DFT results

DFT (PBEsol) run on a single Bi adatom at an A step (with a square microfacet) of Re(0001) finished: energy at the step's foot relative to the terrace = -1.078 eV
r2SCAN on r2SCAN+rVV10 geometries run on (0001)-oriented AlN with three-quarters of a monolayer of fluorine atoms, referenced to the topmost aluminum layer, surface F atom (bonded to Al; 0.1 Å below the adsorbate-free surface's top heavy atom; one of 4 alike) beside intact adsorbed acetic acid, adsorption density 1.00 nm⁻² (remark: the slab has an unscreened polarization field; a bond of the surface opens) finished: Bader charge of F (ground state) = -0.85 e, Bader charge of F (with the core hole, counting its charge) = -0.01 e, range of the initial-state F 1s shifts over the like atoms (highest less lowest) = 0.27 eV
HSE06 ΔSCF on r2SCAN geometries run on amorphous In-Ga-Zn-O (In:Ga:Zn = 2:1:1), O atom (of those within 4 Å) whose 1s level changes most at an O vacancy (charge +2) (remark: not checked against measurements; a learned potential made the glass; without the cell's charged background, about 0.2 eV higher per unit of positive charge; some sites aren't minima in HSE06; some sites include a lasting rearrangement of the glass) finished: core-level O 1s binding-energy shift (relative to its element's mean in the defect-free film, mean over the 3 sites where it's bonded to 3 In and 1 Ga) = 0.48 eV, core-level O 1s binding-energy shift (relative to its element's mean in the defect-free film, mean over the 6 sites where it's bonded to 1 In, 1 Ga and 1 Zn) = 0.34 eV
HISS run on interstitial-type H defect near the boundary of non-crystalline HfO2 on non-crystalline SiO2, site in a-HfO2 at 4.0 Å from interface no. 1, bound to 1 O in the +2 state and to 3 Hf in the -1 state (remark: one site in one model; the H stays a proton, with its electrons on the stack's own atoms; its depth differs with its charge; the same calculation in HSE06 missed its lab check) finished: effective correlation energy U (charge 0) = -3.26 eV
r2SCAN meta-GGA run on Si at the Σ11 (332)[1-10] symmetric tilt grain boundary in bcc W, one solute atom per 0.94 nm² (remark: only its sign was checked against measurements) finished: Rice-Wang change in the work of separation per solute atom (negative if embrittling) (solute at its most stable site on either fracture surface) = -1.01 eV, change in the work of separation per area (solute at its most stable site on either fracture surface) = -0.17 J/m²
r2SCAN meta-GGA run on polar orthorhombic Hf0.5Zr0.5O2 whose cation sites are 6.25% La and 6.25% Y, with 3.12% of the O sites vacant to compensate, 0 GPa, Hf14Zr14La2Y2O62 quasirandom supercell, single configuration, single domain, 1-axis on the long axis, 3-axis on the polarization vector as defined from cubic fluorite (remark: not checked against measurements) finished: piezoelectric constant e33 = -0.81 C/m², piezoelectric constant e31 = -0.73 C/m², piezoelectric constant e32 = -1.00 C/m², piezoelectric constant e15 = 0.07 C/m², piezoelectric constant e24 = 0.68 C/m²
RPBE//rev-vdW-DF2 run on reaction Co(Me-amd)2* → Co(CH3NC(CH2)NCH3)(Me-amd)* + H* on Si-terminated CoSi2(111) precovered with 8.1 H per nm², 1.49 nm² cell, Me-amd: N,N'-dimethylacetamidinate (remark: it may split as it lands; the layer has a lower arrangement that the search missed) finished: activation barrier from the adsorbed reactant = 1.70 eV
r2SCAN meta-GGA run on an extra Ag atom in amorphous Zn2SiO4, charge +1, mean over cells (remark: not checked against measurements; a learned potential made the glass) finished: barrier to migrate 10 Å from its lowest site = 1.75 eV
DFT (PBEsol) run on Zn diffusion in bulk fcc Rh (remark: the same calculation in r2SCAN missed its lab check) finished: activation energy including any defect formation = 3.81 eV
r2SCAN+rVV10 on rescaled r2SCAN geometries run on tantalum nitride (space group No. 187), V_Ta–Ar complex (remark: not checked against measurements; the small cell strains the interstitial, raising its energy; a lower, broken-up form of the interstitial isn't counted) finished: log10 of the vacancies per host atom needed to trap half of the Ar (100 °C) = -140.1, log10 of the vacancies per host atom needed to trap half of the Ar (400 °C) = -77.6, log10 of the vacancies per host atom needed to trap half of the Ar (800 °C) = -48.6
r2SCAN meta-GGA run on Ru (space group Fm-3m), in shear on (001) along [100], other stresses relaxed finished: strain energy (at 1.4% shear strain) = 2.1 meV/atom, strain energy (at 3.5% shear strain) = 13.3 meV/atom
r2SCAN+rVV10 run on hydroxylated monoclinic HfO2(-111) with 2.3 terminal and 2.3 bridging OH/nm², reaction W(CO)6 → W(CO)5* + CO (neutral ligand's displacement), 1.31 nm² simulation cell (remark: not checked against measurements; a more strongly bound state lies off this path) finished: adsorption energy before reaction (negative if bound) = -0.95 eV